Simulation summary

| crystal | symmetry | case | experimental value | theory | remark | result |
|---|---|---|---|---|---|---|
| CuAuBa₂As₂ | P-6m2 | (11-20) slab, 6.6 Å thick film | - | HSE06 | - | calculated smallest direct gap 0.595 eV |
| RuRb₂Cl₅Br | I4mm | (100) slab, 7.0 Å thick film | - | HSEsol | - | CBM depth below vacuum 5.39 eV |
| SrBiO2Br | P21/m | (010) surface, 10.6 Å film | - | SevenNet-0 (machine-learned potential) | - | surface energy per unit area 0.41 J m-2 |
| SnPb₄S₂Se₃ | R-3m | (11-20) slab, 6.4 Å thick film | - | SevenNet-0 (machine-learned potential) | - | surface energy per unit area 0.36 J m-2 |
| SnGa₂CdAs₄ | I-42m | Bi on the Sn site (Bi_Sn), substitution level 1/5 | - | r2SCAN+rVV10 | - | calculated E_LUMO − E_HOMO 0.000 eV |
| TlRbI₂ | R3m | - | - | M06-HF | - | calculated widest gap in the density of states around EF 8.819 eV; calculated E_LUMO − E_HOMO 8.819 eV |
| Zr4NbGa3 | I4/mcm | (101) surface, 11.7 Å film | - | vdW-DF3-opt1 | doubtful: it includes the strain energy of another functional's geometry | surface energy per unit area 2.00 J m-2 |
| CrNb | Pm-3m | (110) slab, 4.3 Å thick film | - | PBEsol+SOC | - | net magnetization 0.74 Bohr magnetons per atom |
| VTi₂HfO₈ | Immm | (010) slab, 9.8 Å thick film | - | HISS | - | net magnetization 0.08 Bohr magnetons per atom |
| 3C-AlN | - | - | AlN (P63mc): shear modulus = 131 GPa, Poisson's ratio = 0.25 (ceramic, 298 K); AlN (phase not stated): Young's modulus = 320 GPa (298 K, sintered engineering ceramic, bending) | optB86b-vdW | - | GH 121.8 GPa; isotropic Young's modulus in the Voigt–Reuss–Hill (VRH) scheme 303.4 GPa; elastic stiffness coefficient c11 287.8 GPa; elastic stiffness coefficient c12 154.4 GPa; elastic stiffness coefficient c44 182.1 GPa; isotropic Poisson ratio (VRH) 0.246 |
| InScN2 | Pmc21 | neutral In-on-Sc antisite, 32-atom cell, from the pure elements | - | r2SCAN | - | E_form 3.65 eV |
| PtSnTiS₆ | Cm | - | - | LDA | - | calculated widest gap in the density of states around EF 0.761 eV; calculated E_LUMO − E_HOMO 0.761 eV |